Calculated properties

AuNi2Sc6 in Immm, #71; r2SCAN; 400–700 nm absorption cross section per volume of a sphere in water in the small-particle limit 19 μm²/μm³; 700–1350 nm absorption cross section per volume of a sphere in water in the small-particle limit 5.2 μm²/μm³
Sr19Ba in P4/mmm, #123; r2SCAN; magnetic polarization J 0.038 T; spin polarization P at the Fermi energy -3 %
Eu2CdAs2 in Cmc21; HSE06; calculated smallest direct gap 0.76 eV
RaNiH6 in R-3m; r2SCAN; Vzz at the H nucleus 1.20 ×10²¹ V/m²; (Vxx − Vyy)/Vzz at the H site 0.15; magnitude of CQ(H) 0.083 MHz; frequency of the uppermost H NQR line 0.066 MHz
PtCaO3 in Pnma, #62; r²SCAN shifted to the HSE06 gap; calculated energy difference ΔE (absorption onset minus band gap) 0.17 eV; absorption threshold for vertical transitions at α = 10 μm⁻¹ 2.79 eV; α_dir(589 nm) 0.00 per μm; η_max of an ideal 0.5 μm thick solar cell (direct transitions only) 14.2 %
NiTlFrF6 in Imma, #74; HSE06; size of the largest magnetic moment inside any nickel atomic sphere 1.74 μ_B
Pt8Y2B in Amm2, #38; r2SCAN (remark: metallic, and in good metals electrons carry most of the heat); K/μ 3.01; longitudinal speed of sound 4.16 km s⁻¹; shear wave velocity 1.99 km s⁻¹; mean sound speed 2.24 km s⁻¹; ΘD 259 K; lower limit of lattice thermal conductivity 0.68 W/(m·K)
Bi2LiRbSe4 in Cmcm, #63; r²SCAN+rVV10; avg. Bader vol. (Rb) 27.6 Å^3; avg. Bader vol. (Li) 3.5 Å^3; avg. Bader vol. (Bi) 24.2 Å^3; avg. Bader vol. (Se) 36.5 Å^3